Computed values

Task: estimate the r2SCAN meta-GGA result for Mn5Co6Si [No. 71].
Answer: volume 11.3 Å³/atom

Q: What does G0W0@HSE06 give for In2GeTe [I-42d] (start: HSE06)?
A: The least direct gap by G0W0 from HSE06 is 0.46 eV and the excess of the least direct gap over the band gap by G0W0 from HSE06 is 0.00 eV.

Q: What does HSE06 hybrid DFT give for CaY2Ge4O12 [Cmme]?
A: The computed least direct gap is 5.23 eV.

Task: estimate the the study of doping limits (r²SCAN, against HSE06's band edges) result for CaAl2Si2-type BaMg2As2 [No. 164].
Answer: n-type doping limit below the conduction-band bottom -0.68 eV, p-type doping limit above the valence-band top -0.06 eV and lower doping limit -0.68 eV

Q: What does r2SCAN meta-GGA give for the (121) surface of Ho2AlSi2 [Immm] (remark: on (121), next to Ho and Si)?
A: The barrier to splitting adsorbed N2 in r2SCAN is 0.81 eV and the barrier to splitting gaseous N2 in r2SCAN is 0.53 eV.

Task: estimate the r2SCAN meta-GGA result for Ca2Co3O8 [No. 12] (NM calculation).
Answer: formation energy -1.79 eV/atom

Q: What does HSEsol give for Cs16Ag7Nd8MgBr48 [No. 225] (remark: 4f levels left out)?
A: The computed band gap is 0.00 eV.

Task: estimate the r2SCAN meta-GGA result for Ba24Sr11VO36 [No. 1].
Answer: formation energy -2.77 eV/atom

Task: estimate the r2SCAN meta-GGA result for a neutral Se vacancy in Pb4Bi2Se7 [No. 166] (Se-rich).
Answer: formation energy 1.97 eV

Task: estimate the r2SCAN meta-GGA result for ScRh4In3 [Im-3m].
Answer: volume 16.4 Å³/atom

Q: What does DFT (PBEsol) give for the (2 1 1) facet of tetragonal V5Si3?
A: The work function is 4.52 eV.

Q: What does r²SCAN+U give for ordered CuGa0.25Al1.75O4 [No. 10]?
A: The volume is 9.4 Å³/atom.

Q: What does r2SCAN meta-GGA give for Ta11Rh4 [No. 136]?
A: The elongation of the equilibrium shape is 1, the flatness of the equilibrium shape is 1.03, the share of the equilibrium shape on its main form of face is 23 %, the mean surface energy of the equilibrium shape is 2.85 J/m², the formation energy of a 5 nm particle is 0.012 eV per atom and the sphericity of the equilibrium shape is 0.98.

Q: What does r2SCAN meta-GGA give for the (1 1 0) facet of alpha-Ca?
A: The surface energy is 0.59 J/m2.

Q: What does r2SCAN meta-GGA give for Ti3IrN [No. 63]?
A: The lowest plasma frequency of any direction is 2.02 eV, the highest plasma frequency of any direction is 3.14 eV, the plasma frequency along a is 2.81 eV, the plasma frequency along b is 2.02 eV, the plasma frequency along c is 3.14 eV and the root-mean-square Fermi velocity is 3.29 10⁵ m/s.

Q: What does r2SCAN meta-GGA give for a dilute Ir solute in W15Ru48Ir [Fmm2] (remark: with the Ir on Ru)?
A: The heat of solution of the dopant is -0.82 eV, the heat of solution of the dopant at saturation is 0.01 eV, the change of volume by one atom of the dopant is 0.4 Å³ and the binding energy of the dopant with a vacancy is 0.02 eV.

Q: What does r2SCAN meta-GGA give for interstitial H in Zr3Ta2C5 [R-3m]?
A: The binding energy of one added H atom is -0.99 eV, the volume that one added H atom takes up is 2.4 Å³ and the change of the cell's net moment with one H atom added is 0.00 μB.

Task: estimate the r2SCAN meta-GGA result for ScNi2Si2 [I4/mmm].
Answer: volume 13.7 Å³/atom

Task: estimate the r2SCAN meta-GGA result for Pb2Te3O8 [No. 63].
Answer: net magnetic moment 0.00 μB/atom

Q: What does r2SCAN meta-GGA give for the (11-20) facet of Zr4O [No. 148]?
A: The surface energy is 1.92 J/m2.

Q: What does r2SCAN meta-GGA give for the (1 1 0) facet of ordered Mg0.75Zn0.25Se [No. 31]?
A: The surface energy is 0.46 J/m2.

Q: What does r2SCAN meta-GGA give for MgCuSn3 [No. 65]?
A: The formation energy is 0.13 eV/atom.

Q: What does r²SCAN+U give for Ba16Co15CrO48 [No. 2]?
A: The volume is 13.4 Å³/atom.

Q: What does HSE06 hybrid DFT give for CuHgTe2 [No. 122]?
A: The computed band gap is 0.00 eV.